* Si(100)-2×1:H, with a single H on every dimer atom, reaction SiHCl3 → SiHCl2* + Cl* (opening one of the surface's Si-Si bonds), 1.18 nm² supercell, gas pressure 10 Pa: transition-state theory on HSE06-D3(BJ)//r²SCAN+rVV10 (remark: r2SCAN+rVV10 missed its lab check on sticking probabilities; a lower path may exist; with estimated vibrations) log10 of the rate constant of the reaction from the adsorbed state in s⁻¹ (250 °C) -10.9
* silicon nitride Si-N scission by HF2⁻ with NH4⁺ (aqueous, cluster model Si(NH2)2(OH)-NHSiH3), explicit solvation by 3 extra waters, 1 molar etchant in preassociated form, associative channel: ωB97M-V/SMD//B3LYP-D4 (remark: this method missed its lab check) electronic energy of the product complex relative to the separated reactants -129.2 kJ/mol
* copper dialuminide (CuAl2) (#140), F trapped at a vacancy of Cu, Cu vacancy creation plus F insertion beside 2 Al, chemical potentials set by F2 gas and pure copper: RPBE on rescaled r²SCAN geometries (remark: not checked against measurements; a site further from the vacancy may bind it more) solution energy (without zero-point energy) -1.58 eV, solution energy (with zero-point energy from r2SCAN) -1.55 eV
* amorphous SiO2 with a surface OH density of 4.1 nm⁻², Zr atom (in C7H11NZr; bonded to N and 5 C, and to 2 O of the surface) of the adsorbed product of the step O-H* + O-Zr(C5H5)(NMe2)2* → (O)2Zr(C5H5)(NMe2)* + HNMe2 (earlier: ZrCp(NMe2)3 binds at O-H and loses NMe2 as HNMe2), adsorbed at an areal density of 0.69/nm²: PBEsol ΔSCF on r²SCAN+rVV10 geometries (remark: its lab check passed, but had no case like this; one small patch, and a learned potential made the glass; the surface is metastable, as it has a lower form; its calibration, in a metal, may not carry over; the product may have lower forms; less sure for a transition metal in a compound) core-level Zr 3d5/2 binding energy (from the vacuum level of the adsorbate-free surface, calibrated to one measured line) 187.23 eV
* amorphous MoO3 with an OH density of 4.1 nm⁻², as a model of native Mo oxide, reaction EtOH → OEt* + H* (by O-H scission; EtOH = ethanol), 1.46 nm² supercell, gas pressure 10 Pa: transition-state theory on optB88-vdW//r²SCAN+rVV10 (remark: r2SCAN+rVV10 missed its lab check on sticking probabilities; a lower path may exist; one patch of a glass that a learned potential made; the product can fall back, so it assumes a further step that takes 1 s; with estimated vibrations) log10 of the net rate per site in s⁻¹, ignoring competing reactions (150 °C) -4.8, log10 of the net rate per site in s⁻¹, ignoring competing reactions (250 °C) -5.9, log10 of the net rate per site in s⁻¹, ignoring competing reactions (350 °C) -7.2, log10 of the net rate per site in s⁻¹, ignoring competing reactions (450 °C) -8.0
* LN (LiNbO3) (#161), LiNbO3 prototype, [10-10] compression, all other stresses zero: r²SCAN (remark: past the first instability in r2SCAN) transverse strain (along [-12-10], at 18% compressive strain) 3.2 %, transverse strain (along [-12-10], at 20% compressive strain) 3.6 %, transverse strain (along [-12-10], at 21% compressive strain) 3.7 %, transverse strain (along [-12-10], at 22% compressive strain) 3.9 %
* gas-phase fragmentation of the GeCl2(CO)⁻ anion to Cl⁻ and neutral GeCl(CO): ωB97M-V//ωB97X-D3(BJ) (remark: not checked against measurements) dissociation energy at 0 K 1.58 eV
* Sc–O bond cleavage in ScF2(H2O)-OSc(OH)2(H2O) (a cluster model of Sc2O3) by HF in aqueous solution, explicit solvation by 3 further H2O, 1 mol dm⁻³ etchant, mechanism in which the metal first coordinates the new ligand: LC-ωPBE-D3(BJ)/SMD//B3LYP-D4 (remark: this method missed its lab check; includes the metal's uptake of water; the metal may hold too few waters; forms with a further bridge, which can be much lower, were left out) Gibbs energy of the reactant complex relative to the separated reactants (25 °C) -69.4 kJ/mol, Gibbs energy of the first transition state relative to the separated reactants (Sc-F forms, 25 °C) -51.2 kJ/mol, Gibbs energy of the intermediate relative to the separated reactants (with the bond whole and a new group other than water on the metal, 25 °C) -113.5 kJ/mol, Gibbs energy of the product complex relative to the separated reactants (25 °C) -68.4 kJ/mol